formula & system & theory & remark & Bader charge of the reacting O atom at the transition state [e] & Bader charge of the reacting Si atom at the transition state [e] & Bader charge of the reacting Mo atom at the transition state [e] & Bader charge of the reacting Cl atom at the transition state [e] \\
\hline
amorphous WO3 with 4.1 OH per nm² (a model of tungsten's native oxide) & reaction O-[C5H13O2Si]* + MoO2Cl2 → O-MoO2Cl* + [C5H13O2Si]Cl at a full inhibitor layer of trimethoxy(propyl)silane (bound by Si(nPr)(OMe)3 + H* → SiC5H13O2* + CH4O; 2.0 per nm²), 1.46 nm² cell & r²SCAN+rVV10 & an unconfirmed saddle; one patch of a glass that a learned potential made & -1.16 & 3.19 & 2.60 & -0.58 \\